DFT results

The point defect Cᵢ in monoclinic niobium vanadium carbide (Nb₂V₂C₃) (C2/m) was studied in r2SCAN, where its single-atom carbon binding energy in the host equals -0.64 eV, its ΔV on adding one C atom equals 3.3 Å3 and its C-induced change in net cell magnetic moment (one atom added) equals 0.00 μB. Ba3H5I (Cmcm) was studied in r2SCAN+rVV10, where its bulk modulus equals 31 GPa. Within r2SCAN, the (51-1) surface of Ca5MnO6 (C2/m) is found to have an IP of 2.91 eV. The point defect Niᵢ in monoclinic platinum germanide (Pt₂Ge₅) (C2/c) was studied in r2SCAN, where its single-atom nickel binding energy in the host equals 0.08 eV, its ΔV on adding one Ni atom equals 9.4 Å3 and its Ni-induced change in net cell magnetic moment (one atom added) equals 0.00 μB. Within r2SCAN, the (010) face of monoclinic intermetallic Mn₂Fe₃Al₃ (Cm) is found to have a surface energy of 1.88 J/m2. Within HSE06+D3, monoclinic Cd₂Sn₂As₃P (C2) is found to have a calculated band gap of 0.66 eV. Within r2SCAN, the (101) surface of PaZrCo (Fddd) (no spin) is found to have a surface energy of 1.73 J/m2. Within r2SCAN, the (0001) face of rhombohedral palladium telluride (Pd₂Te₃) (R-3m) is found to have a work function Φ of 4.82 eV. monoclinic IGZO (ZnInGaO₄) (P2₁/m) was studied in r2SCAN+rVV10, where its bulk modulus equals 175 GPa. Within r2SCAN, the (130) face of orthorhombic scandium platinum silicide (ScPt₂Si) (Cmcm) is found to have a work function Φ of 4.38 eV. Within HSE06+D3, rhombohedral HgGa₄As₄Se (R3m) is found to have a calculated band gap of 1.14 eV. tetragonal TmAgTe₂ was studied in r2SCAN+rVV10, where its mean atomic volume equals 28.3 Å^3/atom.